DFT results

Within r2SCAN, the (001) surface plane of PtGeTe in P2$_1$3 (15.6 Å thick film) is found to have a mean nearest-neighbour distance of 2.532 angstrom, a separation of the film's two opposite outermost atomic planes of 14.27 angstrom and a separation of the closest pair of atoms of 2.385 angstrom.
The (010) surface plane of SnPt$_2$SrAs in P2$_1$/m (8.9 Å thick film) was studied in r2SCAN, where its mean nearest-neighbour distance equals 2.660 angstrom, its separation of the film's two opposite outermost atomic planes equals 7.255 angstrom and its separation of the closest pair of atoms equals 2.460 angstrom.
The (010) surface plane of GaPd$_2$Pt$_3$ in C2/m (8.4 Å thick film) was studied in r2SCAN, where its mean nearest-neighbour distance equals 2.642 angstrom, its separation of the film's two opposite outermost atomic planes equals 7.230 angstrom and its separation of the closest pair of atoms equals 2.608 angstrom.
The (110) surface plane of Cu$_3$RuY$_4$ in P4/mmm (4.8 Å thick film) was studied in r2SCAN, where its mean nearest-neighbour distance equals 2.720 angstrom, its separation of the film's two opposite outermost atomic planes equals 2.578 angstrom and its separation of the closest pair of atoms equals 2.713 angstrom.
Within r2SCAN, the (100) surface of Sc4SiTe3 in I4/mmm (11.4 Å film) is found to have a mean nearest-neighbour distance of 2.746 angstrom, a separation of the film's two opposite outermost atomic planes of 9.164 angstrom and a separation of the closest pair of atoms of 2.576 angstrom.
Within HSE06, the (100) surface plane of Cu$_2$BeBr$_4$ in I$\bar{4}$2m (14.0 Å thick film) is found to have a mean nearest-neighbour distance of 2.255 angstrom, a separation of the film's two opposite outermost atomic planes of 14.27 angstrom and a separation of the closest pair of atoms of 2.136 angstrom.
The (110) surface plane of Ni$_2$Ge$_3$O$_8$ in C2/m (4.9 Å thick film) was studied in HSE06, where its mean nearest-neighbour distance equals 1.833 angstrom, its separation of the film's two opposite outermost atomic planes equals 3.878 angstrom and its separation of the closest pair of atoms equals 1.709 angstrom.
Within r2SCAN, the (11$\bar{2}$0) surface plane of Zr$_2$HfN in R$\bar{3}$m (6.4 Å thick film) is found to have a mean nearest-neighbour distance of 2.362 angstrom, a separation of the film's two opposite outermost atomic planes of 4.834 angstrom and a separation of the closest pair of atoms of 2.069 angstrom.
A film, in (11$\bar{2}$0) orientation, of CaGe$_2$ (around 10 angstroms thick, outermost calcium swapped out for strontium) was studied in PBEsol, where its mean nearest-neighbour distance equals 2.663 angstrom, its thickness between the outermost atoms equals 8.527 angstrom and its separation between a replacement atom and the closest atom in the rest of the thin film equals 3.052 angstrom.
Within r2SCAN, the (10$\bar{1}$0) surface plane of PtPdSb$_2$ in P$\bar{3}$m1 (14.3 Å thick film) is found to have a mean nearest-neighbour distance of 2.683 angstrom, a separation of the film's two opposite outermost atomic planes of 12.81 angstrom and a separation of the closest pair of atoms of 2.663 angstrom.
Within r2SCAN, the (110) surface of Cu3GeO4 in Pmn21 (8.3 Å film) is found to have a mean nearest-neighbour distance of 1.791 angstrom, a separation of the film's two opposite outermost atomic planes of 7.454 angstrom and a separation of the closest pair of atoms of 1.718 angstrom.
Within HSE06, the (110) surface plane of chalcopyrite CdSiSb$_2$ (9.0 Å thick film) is found to have a mean nearest-neighbour distance of 2.614 angstrom, a separation of the film's two opposite outermost atomic planes of 7.861 angstrom and a separation of the closest pair of atoms of 2.475 angstrom.
Within PBEsol, the (11-20) surface of CoPt3Cu3 in R3m (6.6 Å film) is found to have a mean nearest-neighbour distance of 2.473 angstrom, a separation of the film's two opposite outermost atomic planes of 5.421 angstrom and a separation of the closest pair of atoms of 2.211 angstrom.
Within r2SCAN, the (110) surface plane of Zr in Fm$\bar{3}$m (14.2 Å thick film) is found to have a mean nearest-neighbour distance of 3.117 angstrom, a separation of the film's two opposite outermost atomic planes of 12.54 angstrom and a separation of the closest pair of atoms of 3.069 angstrom.
Within r2SCAN, the (110) surface of Hf4VN4 in I4/m (9.8 Å film) is found to have a mean nearest-neighbour distance of 2.107 angstrom, a separation of the film's two opposite outermost atomic planes of 8.634 angstrom and a separation of the closest pair of atoms of 2.056 angstrom.
Within PBEsol, the (10-10) surface of D019 TiCo3 in P63/mmc (8.7 Å film) is found to have a mean nearest-neighbour distance of 2.407 angstrom, a separation of the film's two opposite outermost atomic planes of 7.082 angstrom and a separation of the closest pair of atoms of 2.351 angstrom.
The (110) surface of Ag9Cu in Pmmm (6.9 Å film) was studied in r2SCAN, where its mean nearest-neighbour distance equals 2.805 angstrom, its separation of the film's two opposite outermost atomic planes equals 4.704 angstrom and its separation of the closest pair of atoms equals 2.598 angstrom.
The (10$\bar{1}$0) surface plane of Zn$_3$Cu$_2$Au$_3$ in P$\bar{6}$2m (18.1 Å thick film) was studied in r2SCAN, where its mean nearest-neighbour distance equals 2.570 angstrom, its separation of the film's two opposite outermost atomic planes equals 16.21 angstrom and its separation of the closest pair of atoms equals 2.498 angstrom.
The (110) surface of MgSc3Ni2 in P4/mmm (4.4 Å film) was studied in r2SCAN, where its mean nearest-neighbour distance equals 2.531 angstrom, its separation of the film's two opposite outermost atomic planes equals 2.308 angstrom and its separation of the closest pair of atoms equals 2.423 angstrom.
The (101) surface of Ti5CuAl4 in P4/mmm (8.3 Å film) was studied in PBEsol, where its mean nearest-neighbour distance equals 2.687 angstrom, its separation of the film's two opposite outermost atomic planes equals 7.507 angstrom and its separation of the closest pair of atoms equals 2.599 angstrom.
Within HSE06, the (100) surface plane of AuLaO$_3$ in P2$_1$/m (3.8 Å thick film) is found to have a mean nearest-neighbour distance of 2.036 angstrom, a separation of the film's two opposite outermost atomic planes of 2.163 angstrom and a separation of the closest pair of atoms of 1.967 angstrom.
Within HSE06, the (100) surface of MgSbSe2I in C2/m (19.8 Å film) is found to have a mean nearest-neighbour distance of 2.673 angstrom, a separation of the film's two opposite outermost atomic planes of 18.41 angstrom and a separation of the closest pair of atoms of 2.511 angstrom.
Within r2SCAN, the (010) surface plane of ordered PbSe$_{0.8}$Te$_{0.2}$ in Immm (9.3 Å thick film) is found to have a mean nearest-neighbour distance of 3.023 angstrom, a separation of the film's two opposite outermost atomic planes of 6.473 angstrom and a separation of the closest pair of atoms of 2.959 angstrom.
Within r2SCAN, the (11-20) surface of PdAs2O6 in P-31m (7.4 Å film) is found to have a mean nearest-neighbour distance of 1.816 angstrom, a separation of the film's two opposite outermost atomic planes of 6.601 angstrom and a separation of the closest pair of atoms of 1.702 angstrom.